rev-vdW-DF2 run on SiCl3N(C(CH3)(NCH(CH3)2))(CH(CH3)2) surface species on (100)-oriented, Co/Si-terminated CoSi (remark: a lower, chelated state may have been missed) finished: shortest Cl–Co bond length between adsorbate and surface = 2.39 Å, d_max(C-C) within the adsorbate = 1.53 Å, maximum C-N bond length within the adsorbate = 1.50 Å, intra-adsorbate N–Si bond length = 1.72 Å, maximum Si-Cl bond length within the adsorbate = 2.09 Å
vdW-DF2 run on Cl* on clean Co(0001), surface coverage 1.19 /nm² finished: shortest bond from adsorbate Cl to surface Co = 2.44 Å